When a (100)-oriented film of MnTa2W (about 9 Å thick ({110} on the underlying cubic axes)) is calculated with DFT-HSE06, the computed band gap is 0.00 eV.
When the (110) facet of half-Heusler GeNiTi (5.9 Å film) is calculated with DFT-r2SCAN, the computed band gap is 0.00 eV.
We ran DFT-PBEsol on MgZrN2 (I41/amd) and found that its computed band gap is 0.50 eV.
We ran DFT-HSE06 on an ultrathin sheet of molybdenum dichloride dioxide (Cc) (2 layers) and found that its computed band gap is 3.25 eV.
When the (11-20) surface of BaMoSbO6 (P312) (5.4 Å film) is calculated with r2SCAN+D3(BJ)-ATM (remark: doubtful: the cell's symmetry or starting geometry may have kept it from a lower structure), the computed band gap is 0.00 eV.
We ran DFT-HSE06 on the (11-20) facet of C2Ga2MnMo3 (P3m1) (7.5 Å film) and found that its computed band gap is 0.00 eV.
We ran r2SCAN+SOC on Cu2Nb (P63/mmc) and found that its computed band gap is 0.00 eV.
When the (110) surface of YAlC (Cmcm) (16.2 Å film) is calculated with DFT-HSE06, the computed band gap is 0.00 eV.
When the (001) facet of Co6FeNi5 (Immm) (10.3 Å film) is calculated with DFT-r2SCAN, the computed band gap is 0.00 eV.
When the (010) surface of K2PdS2 (Cmc21) (17.2 Å film) is calculated with DFT-HSE06, the computed band gap is 1.33 eV.
We ran HSEsol on Br2Po2Th (C2/m) and found that its computed band gap is 0.00 eV.
When CsRbTe3 (Cmc21) is calculated with TPSSh, the computed band gap is 1.22 eV.